First-principles data

Compound, Space group, System, Functional, Remark, Result
C11H16Cl3N5Pd, P-1, "missing C atom, 2i Wyckoff site with reduced coordinates (0.05, 0.22, 0.07)", r²SCAN+rVV10 with HSE06 band edges, further charges may be stable, E_CBM - E(-/2-) 0.30 eV
alpha-SnO, P4/nmm, F on O's site next to Y on Sn's site, HSE06, F_O–Y_Sn(+2) has rearranged away from the named sites; F_O–Y_Sn(0) has rearranged away from the named sites, E_CBM - E(2+/0) 0.34 eV
scandium orthoniobate, Pnc2, Nb-on-Sc antisite defect, HSE06, further charges may be stable, E_CBM - E(-/2-) 0.49 eV
Sr5Ge2N6, C2/c, interstitial Ge, HSE06, -, E_CBM - E(0/-) 0.50 eV
scheelite-type barium molybdate(VI), I41/a, F at the O position, HSE06, -, E_CBM - E(0/-) 0.41 eV
anatase titanium(IV) oxide, I41/amd, Al at an interstitial site, DD-RSH-CAM, this method failed its lab check on such levels, E_CBM - E(3+/2+) 0.28 eV
ordered Mg0.5Cd0.5O, R3m, Cd interstitial, r²SCAN with HSE06 band edges, further charges may be stable, E_CBM - E(2+/+) 0.24 eV; E(+/0) - E_VBM 2.12 eV; E_CBM - E(+/0) 0.06 eV
C16H12K2O6, P21/c, "Cl at the O position, reduced coordinates (0.08, 0.66, 0.32), position 4e", r²SCAN+rVV10 with HSE06 band edges, -, E_CBM - E(0/-) 0.05 eV
Hf3O3N2, Cm, "S on N's site, site 2a at 0.82 0 0.06", r²SCAN with HSE06 band edges, -, E_CBM - E(2-/3-) 0.08 eV
Ti3O3N2, Cm, "S on N's site, site 2a at 0.82 0 0.06", DD-RSH-CAM, further charges may be stable, E_CBM - E(+/0) 0.14 eV
LiNbO2, P63/mmc, Cl on O's site, DD-RSH-CAM, further charges may be stable, E_CBM - E(0/-) 0.50 eV
potassium metatitanate, Cmcm, Tm at the K position, r²SCAN with HSE06 band edges, further charges may be stable; 4f levels left out, E_CBM - E(+/0) 0.62 eV
Ca5MgTe6, C2/m, interstitial Ca, r²SCAN+rVV10 with HSE06 band edges, further charges may be stable, E_CBM - E(2+/+) 0.14 eV
YNbO4, C2/m, "O vacancy, site 4i at 0.13 0 0.97", r²SCAN with HSE06 band edges, "further charges may be stable; By its imaginary polar vibration the perfect crystal would distort at 0 K, and these numbers are for the undistorted form", E_CBM - E(2+/+) 0.65 eV; E_CBM - E(+/0) 0.65 eV
Y3AlO6, Cmc21, interstitial Y, DD-RSH-CAM, -, E_CBM - E(0/-) 0.90 eV
Lu6WO12, R-3, "Cl at the O position, Wyckoff position 18f (0.03, 0.18, 0.89)", r²SCAN with HSE06 band edges, further charges may be stable, E_CBM - E(+/0) 0.69 eV
ordered BaZr0.5Ti0.5O3, Fm-3m, Zr-on-Ba antisite defect, r²SCAN with HSE06 band edges, further charges may be stable, E_CBM - E(2+/+) 0.17 eV
chalcopyrite ZnSnN2, I-42d, interstitial N, r²SCAN with HSE06 band edges, further charges may be stable, E_CBM - E(2+/+) 0.35 eV
Ba2Nb2O7, Cmc21, Ba interstitial, r²SCAN with HSE06 band edges, -, E_CBM - E(2+/+) 0.31 eV
B-Nb2O5, C2/c, "O vacancy, site 8f at 0.11 0.45 0.97", r²SCAN with HSE06 band edges, further charges may be stable, E_CBM - E(2+/+) 0.57 eV
strontium titanium trioxide, P4mm, Ti-on-Sr antisite defect, DD-RSH-CAM, "further charges may be stable; By its imaginary polar vibration the perfect crystal would distort at 0 K, and these numbers are for the undistorted form", E_CBM - E(2+/+) 1.55 eV
barium zirconium oxide, I4/mcm, Zr interstitial, r²SCAN with HSE06 band edges, -, E_CBM - E(0/-) 0.39 eV; E_CBM - E(-/2-) 0.34 eV
V2O3(SeO4)2, C2/c, vanadium interstitial, r²SCAN with HSE06 band edges, -, E_CBM - E(0/-) 0.25 eV
dolomite-type barium titanium borate, -, Nb at the Ti position, r²SCAN with HSE06 band edges, "further charges may be stable; The perfect crystal gains by a distortion that a defect or a carrier set off in another calculation, so it is probably unstable at 0 K, and these numbers are for the undistorted form", E_CBM - E(+/0) 0.85 eV